reaction Ru(cymene)(chd)* → Ru(cyclo[C(CH(CH2)(CH3))CHCHC(CH3)CHCH])(chd)* + H* on Ru(10-15) precovered with 0.6 cymene per nm², 1.69 nm² cell, chd: 1,3-cyclohexadiene, cymene: p-cymene / harmonic transition-state theory on optB88-vdW//rev-vdW-DF2 (remark: the same calculation in rev-vdW-DF2 missed its lab check on clean surfaces' barriers; an adsorbate's ring lies on the surface, and has nearly left its metal; it may split as it lands; the search may have missed a lower arrangement of the layer; may be too fast, as any rise to the separated fragments isn't counted) / log10 of the rate constant of the forward reaction in s⁻¹ at 200 °C 6.3 / log10 of the rate constant of the forward reaction in s⁻¹ at 300 °C 7.5 / log10 of the rate constant of the forward reaction in s⁻¹ at 400 °C 8.3
MoI4* → MoI3* + I* on Mo(110) already carrying 10.7 × 10¹⁴ O adatoms/cm², A = 1.12 nm² / harmonic transition-state theory on optB88-vdW//rev-vdW-DF2 (remark: the same calculation in rev-vdW-DF2 missed its lab check on clean surfaces' barriers; the layer rearranges into a higher form than its reference, and a lower one may exist; it may split as it lands; the layer has a lower arrangement that the search missed; the saddle has no imaginary mode on a rigid slab; may be too fast, as any rise to the separated fragments isn't counted) / log10 of the rate constant of the forward reaction in s⁻¹ at 200 °C 3.7 / log10 of the rate constant of the forward reaction in s⁻¹ at 300 °C 5.3 / log10 of the rate constant of the forward reaction in s⁻¹ at 400 °C 6.4